Computed values

r2SCAN+rVV10 gives AcHIBr (R3m) a calculated band gap of 4.2 eV.
DFT-HSE06 gives trigonal barium cadmium niobate (P-3m1) a calculated least direct gap of 4.62 eV and a calculated band gap with spin-orbit coupling of 4.46 eV.
DFT-r2SCAN predicts that Au2O2(SO4) (Pc) has a calculated least direct gap of 1.37 eV and a calculated band gap with spin-orbit coupling of 1.30 eV.
r2SCAN+rVV10 gives monoclinic C5H7N3S (P21/c) an electron mass (along b) of 2.8 m_e, an electron mass (at 2° from the normal to the bc plane) of 3.1 m_e and an electron mass (at 2° from c) of 4.2 m_e.